Computed values

the (0 0 1) La4Co2Sn5 surface (Amm2, #38) was studied in r2SCAN, where its ΔE_ads of undissociated NH3 at the r²SCAN level equals -0.71 eV.

PmBi2 (Pnma, #62) was studied in r2SCAN (remark: 4f moments left out), where its magnetic moment per atom equals 0.00 μB/atom.

Within r²SCAN+U, ZnCoFe4O8 (F-43m, #216) is found to have a ρ of 5.23 g/cc and a ΔE vs. competing phases of 6 meV atom⁻¹.

Within r2SCAN, ScHf2N3 (P63/mmc) is found to have a volume per atom of 11.7 Å^3/atom.

Within r2SCAN, Hf2NbSi2 (P4/mbm, #127) is found to have a ρ of 9.75 g/cc, a ΔE vs. competing phases of -23 meV atom⁻¹, an E_coh of 6.56 eV/atom and a total DOS at the Fermi energy of 0.34 per eV per atom.

Within r²SCANh, La7InAl7HfO24 (Cm, #8) is found to have a volume per atom of 11.2 Å^3/atom.

Mg32Nb15SbO72 (P3, #143) was studied in HSE06, where its calculated E_gap equals 5.30 eV.

Within r²SCAN, against HSE06's band edges, Ge_S in InS (Pnnm, #58) is found to have a donor ionization energy of 1.35 eV, an acceptor charge transition level referenced to the VBM of 1.15 eV and an ionisation energy of the defect's deepest level with respect to the closer band edge of 1.05 eV.

Within r²SCAN+U, Mn3WO6 (R-3, #148) is found to have a magnetization allowing for noncollinear spins of 0.00 T and a ΔE = E(FM) − E(lowest order, noncollinear included) of 14 meV per magnetic atom.

Bi3TaO7 (C2221, #20) was studied in DD-r²SCANH with spin-orbit coupling, where its DD-r2SCANH minimum direct gap minus fundamental gap equals 0.08 eV.

Li2ZnSiO4 (Pc, #7) was studied in HSE06, where its calculated lowest direct bandgap equals 6.05 eV and its ρ equals 3.47 g/cc.

Ca8La8Co7Nb8VO48 (P1, #1) was studied in r²SCAN+U, where its largest atomic magnetic moment equals 2.62 μ_B, its net magnetization equals 0.07 T and its energy by which FM order is favored over the best competing order equals -6 meV per magnetic atom.

Bi2ZrO5 (Pnma, #62) was studied in G₀W₀@r²SCAN (with r²SCAN's spin-orbit coupling added), where its calculated direct bandgap E_g,dir (G0W0 with SOC) equals 2.30 eV and its calculated E_g,dir − E_g (G0W0+SOC) equals 0.00 eV.

Within r²SCAN+D4, SiSeS (Ima2, #46) is found to have a magnetic moment per atom of 0.00 μB/atom.

Within r2SCAN, Ba6Ca7 (C2/m, #12) is found to have a ρ of 2.63 g/cc, an E_coh of 2.04 eV/atom and a total DOS at the Fermi energy of 0.62 per eV per atom.

Within r2SCAN, the (10-12) HfZr2C3 surface (P-3m1, #164) (remark: on (10−12), with the saddle 0.41 eV below the gas) is found to have a H2O dissociation barrier starting from the gas-phase molecule at the r2SCAN level of 0.00 eV.